Calculated properties

orthorhombic Co1 Ir3 Si2 (space group Pmc2₁) by PBEsol => a-axis length 3.913 angstrom, unit cell dimension b 7.521 angstrom, c 5.175 angstrom, mass per unit volume 15.09 g/cm³, average nearest-neighbor distance ⟨d_NN⟩ 2.400 angstrom, minimum interatomic distance 2.360 angstrom
LiGaS2 (space group I-42d) by HSE06 => a-axis length 5.566 angstrom, c 10.31 angstrom, mass per unit volume 2.928 g/cm³, average distance d_avg from S to the 4 nearest atoms 2.354 angstrom [measured: LiGaS2 (Pna21): density 2.94 g/cm³ (calculated X-ray density)]